Computed values

AuBO2 (I-42d) by PBEsol → atomic volume 9 Å3/atom
Sn2RbCsO3 (R-3m, rhombohedral), pressure: 3 GPa by r²SCAN → unit cell dimension a 6.015 Å, length of lattice vector c 15.21 Å, D_calc 5.264 g/cc, average nearest-neighbor distance ⟨dNN⟩ 2.324 Å, distance from cesium to the closest atom in its first coordination shell 3.073 Å, maximum first-shell bond length around cesium 3.073 Å
InPd3 (Pm-3m, cubic), under uniaxial strain of +1% in the [001] direction by TPSS → electronic DOS in a window of about ±0.2 eV centered on the Fermi energy 0.816 states/eV per atom, average electron speed at the Fermi level 3.518 10⁵ m/s, strain energy per atom 0.222 meV atom⁻¹, σ (uniaxial, tension positive) 0.606 GPa
SiGe (P3m1, trigonal), pressure: 4.5 GPa by LDA → lowest optical phonon frequency at Γ (imaginary shown as negative) 58.52 1/cm